## NdTeCl (P4/nmm), (001) face, 8.0-Å-thick slab
v2-sregTM results
magnetization M: 1.00 Bohr magnetons per atom

## Cu₂CdSiS₄ (I-42m), (100) face, 13.5-Å-thick slab
HISS results
valence band maximum below the vacuum level: 7.10 eV

## KNaSr₂Br₆ (R3), neutral Br vacancy (site 2 of 2), periodic cell with 30 atoms
WC results
net spin magnetic moment per cell: 1 μ_B
maximum local spin moment: 0.032 μ_B

## CaMgIn (P4/nmm), (100) face, 13.3-Å-thick slab
r2SCAN meta-GGA results
⟨dNN⟩: 3.080 Å
film thickness (nucleus to nucleus): 11.01 Å
smallest interatomic separation: 2.973 Å

## CrFe₄Ir (F-43m)
HSE06 hybrid DFT results
mean density of states in a window of roughly ±0.4 eV centred on EF: 0.600 states/eV per atom
spin polarization near the Fermi level: -10.82 %
maximum local spin moment: 3.608 μ_B

## V4Cr5 (I4/mmm)
mBEEF results
remark: doubtful: it includes the strain energy of another functional's geometry
formation energy per atom: 0.09 eV per atom

## CsBeCl₃ (C2/m), (110) face, 20.9-Å-thick slab
HSE06 hybrid DFT results
calculated band gap Eg: 6.54 eV

## Ga₂Al₄AsSb₅ (P3m1), Al-site Mg (site 2 of 4), 1 out of 16
r2SCAN meta-GGA results
remark: doubtful: the moment doesn't fit the electron count, so bands are partly filled on this k-mesh
net spin magnetic moment per cell: 0.542 μ_B
maximum local spin moment: 0.050 μ_B

## Sr₃BeN₂O (P4/mmm), Be-site Mg, 1 out of 4
r2SCAN+rVV10 results
substitution energy: 2.39 eV

## MoZn₃ (Pm-3m), (111) face, 8.8-Å-thick slab
rev-vdW-DF2 results
remark: doubtful: it includes the strain energy of another functional's geometry
surface formation energy: 1.97 J/m²

## SrAu₂SiSe₄ (I222), (010) face, 19.3-Å-thick slab
WC results
EA: 4.03 eV

## Ta₂WCu, film, in (110) orientation,, approx. thickness 9 Å, Ag instead of the outermost Cu
HSE06 hybrid DFT results
mean density of states in a window of roughly ±0.2 eV centred on EF: 0.608 states/eV per atom